{"formula": "magnesium monoxide", "case": "titanium replacing magnesium (Ti_Mg), 1 in 27", "xc": "BEEF-vdW", "total spin moment m_s of the cell [μ_B]": 2.002, "largest local spin magnetic moment μ_spin [μ_B]": 1.589}
{"formula": "CsNaTe", "sg": "P4/nmm", "case": "(100)-oriented surface, 13.1 Å film", "xc": "r2SCAN meta-GGA", "ionization potential [eV]": 3.91}
{"formula": "Ta4PtNi", "sg": "P4/mcc", "case": "(101) surface, 3.9 Å film", "xc": "HSE06 hybrid DFT", "remark": "doubtful: it includes the strain energy of another functional's geometry", "surface energy [J m⁻²]": 2.79}
{"formula": "Y2PtAg", "sg": "P4/mmm", "case": "(110)-oriented surface, 7.4 Å film", "xc": "WC", "remark": "doubtful", "DOS within ~0.2 eV of E_F [states/eV per atom]": 0.800}
{"formula": "Pd4Cu5", "sg": "I4/mmm", "case": "(110)-oriented surface, 11.3 Å film", "xc": "HSE06 hybrid DFT", "remark": "doubtful: it includes the strain energy of another functional's geometry", "surface energy [J m⁻²]": 1.38}
{"formula": "Al4Ga4SeSTe10", "sg": "P1", "xc": "HSE06 hybrid DFT", "calculated band-gap energy [eV]": 0.89}
{"formula": "NbTeSeI2", "sg": "C2/m", "case": "two-dimensional structure, 2 layers", "xc": "HSE06+D3", "conduction band minimum below the vacuum level [eV]": 3.68}
{"formula": "Al2SnI2Br4", "sg": "P1", "xc": "PBEsol+D3(BJ)", "remark": "doubtful: it includes the strain energy of another functional's geometry", "energy relative to the composition-weighted average of Al2SnI6 and Al2SnBr6 in their R3 forms [meV/atom]": 5.728}
{"formula": "NaCaClBr2", "sg": "Cmcm", "case": "(100)-oriented surface, 6.2 Å film", "xc": "PET-OMat-S (machine-learned potential)", "surface energy [J m⁻²]": 0.27}
{"formula": "Mg3Y3Au2Cu", "sg": "P31m", "case": "neutral gold vacancy defect (Vac_Au), 27-atom cell", "xc": "r2SCAN meta-GGA", "mean outward NN displacement Δr around the defect [Å]": 0.031, "maximum atomic displacement in the host lattice [Å]": 0.057}
{"formula": "MoPt2-type WPt2", "case": "iridium replacing platinum (Ir_Pt), 1 in 18", "xc": "DFT (PBEsol)", "substitution energy [eV]": 0.14}
{"formula": "AlIn8As9", "sg": "Cm", "case": "close pair", "xc": "r2SCAN meta-GGA", "defect pairing energy (negative when pairing is favourable) [eV]": -0.003}
{"formula": "Ag2PdO2", "sg": "Immm", "case": "(010)-oriented surface, 4.5 Å film", "xc": "LAK", "remark": "doubtful: it includes the strain energy of another functional's geometry", "surface energy [J m⁻²]": 0.79}
{"formula": "ScPtGa", "sg": "Pnma", "case": "(010)-oriented surface, 8.7 Å film", "xc": "HSE06 hybrid DFT", "calculated band-gap energy [eV]": 0.00}
{"formula": "CuAuSn", "sg": "F-43m", "xc": "HSE06 hybrid DFT", "calculated band-gap energy [eV]": 0.00}
{"formula": "Sc5Bi", "sg": "Cmmm", "case": "(010) surface, 7.0 Å film", "xc": "HISS", "remark": "doubtful: it includes the strain energy of another functional's geometry", "surface energy [J m⁻²]": 1.51}
{"formula": "Zr5ScSn2", "sg": "I4/mmm", "xc": "HSE06 hybrid DFT", "calculated band-gap energy [eV]": 0.00}
{"formula": "Ca4LaY3Te7S", "sg": "Cm", "case": "far pair", "xc": "r2SCAN meta-GGA", "DOS within ~0.4 eV of E_F [states/eV per atom]": 0.429, "defect pairing energy (negative when pairing is favourable) [eV]": 0.055}
{"formula": "V3B2", "sg": "P4/mbm", "xc": "PBEsol+DMFT", "largest long-lived d-shell local moment in the paramagnetic state [μ_B]": 0.131, "maximum equal-time d-shell moment [μ_B]": 1.806}
{"formula": "GaAl3AsSb3", "sg": "P3m1", "case": "(11-20)-oriented surface, 4.3 Å film", "xc": "sX-LDA", "calculated band-gap energy [eV]": 1.90}
{"formula": "CuGaTeS", "sg": "Cc", "xc": "HSE06 hybrid DFT", "calculated band-gap energy [eV]": 1.64}
{"formula": "Zr3Au2Zn4", "case": "(001) slab, about 14 Å thick ({10-11} on the underlying hexagonal axes)", "xc": "r2SCAN meta-GGA", "WF [eV]": 4.22}
{"formula": "Cs2SrZn2S4", "sg": "C2/m", "xc": "DFT (PBEsol)", "lowest optical phonon frequency at Γ (imaginary shown as negative) [cm⁻¹]": 45.43}
{"formula": "InSn5O3F3Br3", "sg": "P1", "case": "close pair", "xc": "HISS", "calculated widest band gap in the vicinity of the Fermi level [eV]": 2.713, "calculated E_LUMO − E_HOMO [eV]": 2.713}
{"formula": "Ti5Ge3", "sg": "P63/mcm", "case": "La substituting for Ti (15-fold site), 1 in 20", "xc": "r2SCAN meta-GGA", "lattice parameter a [Å]": 7.598, "lattice parameter c [Å]": 5.269, "average of the 15 shortest interatomic distances from the doping site [Å]": 3.174, "relative variation of the volume per atom [%]": 3.559}
{"formula": "dilithium tungstate(IV)", "case": "(100)-oriented surface, 9.8 Å film", "xc": "sX-LDA", "conduction band minimum below the vacuum level [eV]": 2.26}
{"formula": "TiNb2Mo3", "sg": "Cmm2", "case": "(010) surface, 6.8 Å film", "xc": "HSE06 hybrid DFT", "remark": "doubtful: it includes the strain energy of another functional's geometry", "surface energy [J m⁻²]": 2.81}
{"formula": "PbSnSe2", "sg": "Cmmm", "case": "(001)-oriented surface, 15.1 Å film", "xc": "DFT-LDA", "conduction band minimum below the vacuum level [eV]": 3.98}
{"formula": "Ga3Al2N2P3", "sg": "Cm", "xc": "HSE06 hybrid DFT", "cell volume per atom [Å3/atom]": 16.0}
{"formula": "Co3Si", "sg": "P6_3/mmc", "case": "silver replacing silicon (Ag_Si), 1 in 6", "xc": "AM05", "spin polarization P close to the Fermi level [%]": -57.06, "total spin moment m_s of the cell [μ_B]": 20.54, "largest local spin magnetic moment μ_spin [μ_B]": 1.247}
{"formula": "BaIr4Ge6", "sg": "I-42m", "case": "(001)-oriented surface, 9.0 Å film", "xc": "HSE12", "calculated band-gap energy [eV]": 0.00}
{"formula": "TaTi2O6", "sg": "P4_2/mnm", "case": "(001)-oriented surface, 4.5 Å film", "xc": "HSE06 hybrid DFT", "ionization potential [eV]": 4.90}